{"compound": "Ba2SbTaO6", "space_group": "C2/m, monoclinic", "method": "DFT (PBEsol)", "formation energy [eV/atom]": -2.6}
{"compound": "Bi2PbMg", "space_group": "P4/mmm, tetragonal", "method": "DFT (PBEsol)", "volume [Å³/atom]": 28}
{"compound": "LiLuSSe", "space_group": "C2/m, monoclinic", "method": "PET-OMat-S+D3(BJ) (machine-learned potential)", "formation energy [eV/atom]": -1.8}
{"compound": "Au5Ti3", "space_group": "P4/mmm, tetragonal", "method": "mBEEF", "magnetic moment [μB/atom]": 0.3}